| formula | space group | case | theory | result |
|---|---|---|---|---|
| CaAu₈Al₄ | C2/m, no. 12 | Si-for-Al substitution, 1 of 8 replaced | r2SCAN+D3(BJ)-ATM | mean density of states in a window of roughly ±0.4 eV centred on E_F 0.292 states/eV per atom |
| Ti₂ZnN | P6₃/mmc, no. 194 | vanadium-for-Ti substitution, 1 of 16 replaced | GGA-PBEsol | mean density of states in a window of roughly ±0.4 eV centred on E_F 0.550 states/eV per atom |
| Al₄Zr₂C₅ | R-3m, no. 166 | F-for-C substitution (next to 3 Al and 3 Zr), 1 of 20 replaced | HISS | mean density of states in a window of roughly ±0.4 eV centred on E_F 0.082 states/eV per atom |
| Sc2VRh5B2 | P4/mbm | neutral Sc-on-Rh antisite (14-fold site), 40-atom cell | r²SCAN | mean density of states in a window of roughly ±0.4 eV centred on E_F 0.406 states/eV per atom; degree of spin polarisation around E_F 32.37 %; total magnetization of the cell 6.384 μB; max. atomic spin moment m_s 1.472 μB |
| Sr₂RuPt₃Ge₄ | P-4m2, no. 115 | neutral Pt self-interstitial, simulation box of 30 atoms | rev-vdW-DF2 | mean density of states in a window of roughly ±0.4 eV centred on E_F 0.402 states/eV per atom |
| Mg₄LaCu | P-62m, no. 189 | - | GAM | mean density of states in a window of roughly ±0.4 eV centred on E_F 0.763 states/eV per atom |
| Fe2CoGe | F-43m | - | OFR2 | mean density of states in a window of roughly ±0.4 eV centred on E_F 0.594 states/eV per atom; degree of spin polarisation around E_F 1.63 %; max. atomic spin moment m_s 2.678 μB |
| MgSc₂In | Fm-3m, no. 225 | - | optB86b-vdW | mean density of states in a window of roughly ±0.4 eV centred on E_F 0.808 states/eV per atom |
| VPdNi₆ | P4/mmm, no. 123 | neutral Pd monovacancy, simulation box of 32 atoms | GGA-PBEsol | mean density of states in a window of roughly ±0.4 eV centred on E_F 1.286 states/eV per atom; degree of spin polarisation around E_F -16.10 %; total magnetization of the cell 3.688 μB; max. atomic spin moment m_s 0.291 μB |
| TiCo₂Al₂ | I4/mmm, no. 139 | - | r²SCAN | mean density of states in a window of roughly ±0.4 eV centred on E_F 0.828 states/eV per atom; degree of spin polarisation around E_F -41.76 %; max. atomic spin moment m_s 1.738 μB |
| Sc₂CoNiGa₁₀ | P4/mmm, no. 123 | - | LDA | mean density of states in a window of roughly ±0.4 eV centred on E_F 0.344 states/eV per atom |
| MgTi₅ | P-6m2, no. 187 | neutral Ti monovacancy (site 3 of 3), simulation box of 24 atoms | HSE | mean density of states in a window of roughly ±0.4 eV centred on E_F 0.712 states/eV per atom |
| Ga₂Al₆N₇P | P3m1, no. 156 | neutral N monovacancy (site 6 of 7), simulation box of 48 atoms | HSE | mean density of states in a window of roughly ±0.4 eV centred on E_F 0.081 states/eV per atom |
| Ca3ZnN | Pm-3m | As substituting for N, 1 in 8 | GGA-PBEsol | mean density of states in a window of roughly ±0.4 eV centred on E_F 0.679 states/eV per atom |
| Sr₂RuZnO₆ | I4/m, no. 87 | neutral Zn monovacancy, simulation box of 40 atoms | HSE | mean density of states in a window of roughly ±0.4 eV centred on E_F 0.149 states/eV per atom; degree of spin polarisation around E_F 97.39 %; total magnetization of the cell 6 μB; max. atomic spin moment m_s 1.036 μB |
| Y₂PtZn₃ | Pmm2, no. 25 | neutral Zn monovacancy (next to 2 Pt and 1 Zn), simulation box of 24 atoms | r2SCAN+D3(BJ)-ATM | mean density of states in a window of roughly ±0.4 eV centred on E_F 0.617 states/eV per atom |
| Sc₃SiC | Pm-3m, no. 221 | Ni-for-Si substitution, 1 of 7 replaced | HSE | mean density of states in a window of roughly ±0.4 eV centred on E_F 0.277 states/eV per atom |
| Ta₂TiVFe₂ | C2/m, no. 12 | - | r²SCAN | mean density of states in a window of roughly ±0.4 eV centred on E_F 0.944 states/eV per atom; shear modulus (VRH average) 90.77 GPa; VRH Young's modulus 239.8 GPa; ΔE_mix vs. Imma TaVFe and Imma TaTiFe 40.98 meV per atom; Poisson's ratio (Voigt–Reuss–Hill average) 0.321; polycrystalline P-wave velocity 5.536 km s⁻¹ |
| FeCo₇ | P-6m2, no. 187 | - | TPSS | mean density of states in a window of roughly ±0.4 eV centred on E_F 0.992 states/eV per atom; degree of spin polarisation around E_F -58.56 %; max. atomic spin moment m_s 2.459 μB |
| AgCo₄MnTe₅Se₃ | Cm, no. 8 | - | r²SCAN | mean density of states in a window of roughly ±0.4 eV centred on E_F 0.303 states/eV per atom; degree of spin polarisation around E_F 23.09 %; max. atomic spin moment m_s 4.026 μB; ΔE_mix vs. F-43m AgCo₄MnSe₈ and F-43m AgCo₄MnTe₈ 20.88 meV per atom |
| BaCuBi | P-6m2, no. 187 | neutral Bi-on-Cu antisite, simulation box of 24 atoms | r²SCAN | mean density of states in a window of roughly ±0.4 eV centred on E_F 0.273 states/eV per atom |
| Ru₃CuAl₆ | C2, no. 5 | - | BEEF-vdW | mean density of states in a window of roughly ±0.4 eV centred on E_F 0.345 states/eV per atom |
| RuNi₃InSi₇ | Amm2, no. 38 | middle impurity pair | rev-vdW-DF2 | mean density of states in a window of roughly ±0.4 eV centred on E_F 0.289 states/eV per atom |
| Y₂Ir₃Ga | R-3m, no. 166 | Zn-for-Ga substitution, 1 of 4 replaced | LDA | mean density of states in a window of roughly ±0.4 eV centred on E_F 0.643 states/eV per atom |